First-principles data

Compound & Symmetry & Theory & Result \\
\hline
Cd$_{2}$(C$_{4}$O$_{4}$)(OH)$_{2}$ & Pbca & r²SCAN+rVV10 & energy above hull 245 meV/atom; cohesive energy 4.86 eV/atom; density 3.93 g/cm³ \\
InNa$_{3}$O$_{6}$Y$_{2}$ & C2/m & DFT (r2SCAN) & electrons per atom (filled shells, O 2p) 5.1; band centre from the valence band top (filled shells, O 2p) -1.13 eV \\
LaEuCuS3 & Pnma & DFT (r2SCAN) & nearest neighbours (Cu–S) 2.31 Å; nearest neighbours (La–S) 2.90 Å; nearest neighbours (Eu–S) 2.98 Å \\
C$_{21}$H$_{16}$OS & P$\bar{1}$ & r²SCAN + spin-orbit coupling & r2SCAN gap with the coupling 2.77 eV \\